WAlO4 (C2/m, No. 12), under biaxial strain of +1.2% in the (001) plane; DFT-HSE06; calculated Eg (direct): 2.399 eV; total energy per atom referenced to zero strain: 3.705 meV atom⁻¹; ⟨σ∥⟩ (tension positive): 5.261 GPa
C24H15F6O8PS8 (P-1, No. 2); r2SCAN+rVV10 (remark: doubtful: the gap is so narrow that the bands may be crossed or inverted); calculated Eg (direct): 0.164 eV
CaAs (P-62m); mBEEF; calculated Eg (direct): 1.344 eV
LuBiO4 (P2_1/c, No. 14); DFT-HSE06; calculated Eg (direct): 2.426 eV
C6H4Br2O2S (Pc, No. 7), under biaxial strain of -1% in the (001) plane; rVV10; calculated Eg (direct): 2.693 eV
Ge3STe2 (Cm, No. 8); HISS; calculated Eg (direct): 1.308 eV; harmonic mean of the directional hole effective masses: 0.337 m_e
Ga2AlB2As5 (Cm, No. 8), under biaxial strain of +1% in the (010) plane; B3PW91; calculated Eg (direct): 1.567 eV
KTlO (C2/m); DFT-r2SCAN; calculated Eg (direct): 2.071 eV
ReSTe (F-43m, No. 216), +1.5% axial strain in the [110] direction; DFT-HSE06; calculated Eg (direct): 1.030 eV
C6H9N5Pd (P-1, No. 2); rVV10; calculated Eg (direct): 2.996 eV
ordered ZnSe0.375Te0.625 (P3m1, No. 156); WC; calculated Eg (direct): 0.672 eV
Rb2AgBr7 (I4/mmm, No. 139); MS1; calculated Eg (direct): 1.039 eV
Sn2PtSe6 (P-3m1, No. 164); DFT-r2SCAN; calculated Eg (direct): 1.248 eV
B8P6SbAs (Amm2, No. 38), -1.2% axial strain in the [001] direction; evGW0@PBEsol; calculated Eg (direct): 1.608 eV
scandium(III) telluride (R-3c, No. 167); B1WC; calculated Eg (direct): 1.110 eV
CsSe3 (P-1, No. 2), +1.6% axial strain in the [001] direction; DFT (LDA); calculated Eg (direct): 0.967 eV
sodium hexafluoroantimonate(V) (Fm-3m, No. 225); DFT-HSE06; calculated Eg (direct): 7.102 eV
Pb5ZnSe6 (C2/m), +1% uniaxial strain along [001]; DFT-HSE06; calculated Eg (direct): 1.185 eV
Cd3CaO4 (Cmmm), +1% biaxial strain in the (001) plane; vdW-DF-cx; calculated Eg (direct): 0.147 eV
ZrW2S8 (P-3m1, No. 164); MS1; calculated Eg (direct): 0.921 eV
LaPtSbO6 (P312), -2.4% biaxial strain in the (10-10) plane, other dimensions held; DFT-PBEsol; calculated Eg (direct): 2.569 eV
CuAg3Mo2Te8 (F222, No. 22), under biaxial strain of +2% in the (010) plane; rev-vdW-DF2 (remark: doubtful: the gap is so narrow that the bands may be crossed or inverted); calculated Eg (direct): 0.223 eV
TCNE (Pm-3m, No. 221); DD-RSH-CAM; calculated Eg (direct): 5.591 eV
C17H10N5O8Se4 (P-1), on the lattice of C17H10N5O8S4; HSE06+D3(BJ) (remark: doubtful: the cell isn't fully relaxed); calculated Eg (direct): 1.318 eV; harmonic mean of the directional hole effective masses: 2.353 m_e
C4H8N2O2Se (P-1, No. 2), under biaxial strain of +0.5% in the (010) plane; PBEsol+D3(BJ); calculated Eg (direct): 2.493 eV
ordered Mg0.2Zn0.8S0.2Se0.8 (R3m, No. 160), +1.5% equibiaxial strain in (10-10), other strain components zero; WC; calculated Eg (direct): 1.379 eV
LuAlH6 (R-3m, No. 166), pressurized to 6 GPa; DFT-HSE06; calculated Eg (direct): 3.836 eV; harmonic mean of the directional hole effective masses: 0.427 m_e
Ba3In2O6 (I4/mmm, No. 139), -0.75% axial strain in the [100] direction; LAK; calculated Eg (direct): 2.128 eV
C7H4BrNS (P2_1, No. 4); TASK; calculated Eg (direct): 3.118 eV
hafnium triselenide (P2_1/m, No. 11), -3% equibiaxial strain in (001), other strain components zero; HSE06+D3(BJ) (remark: doubtful); calculated Eg (direct): 0.874 eV
SiSn (F-43m), +1.5% biaxial strain in the (111) plane; SCAN0; calculated Eg (direct): 1.979 eV; total energy per atom referenced to zero strain: 6.159 meV atom⁻¹; ⟨σ∥⟩ (tension positive): 2.413 GPa
Ba2ZnN2 (I4/mmm, No. 139); DFT-r2SCAN; calculated Eg (direct): 0.768 eV